First-principles data

Task: estimate the RPBE//rev-vdW-DF2 result for the reaction (MeCp)* + O* → cyclo[C(CH2)CHCHCHCH]* + OH* on Rh(111) (remark: not checked against measurements).
Answer: ΔE_r (each adsorbed species calculated separately) 0.09 eV